| Compound | Symmetry | Case | Functional | Remark | Result |
|---|---|---|---|---|---|
| L12 FePt3 | Pm-3m | Li substituting for Pt, 1 in 24 | r2SCAN meta-GGA | not the ground state | D(E) averaged from about 0.4 eV below to about 0.4 eV above EF 0.720 states/eV per atom; near-EF spin polarization -33.25 %; net μ_spin per cell 36.62 μB; maximum local spin moment 3.565 μB |
| VPd | - | (001) film, about 12 Å thick | HSE03 | - | computed energy gap 0.00 eV |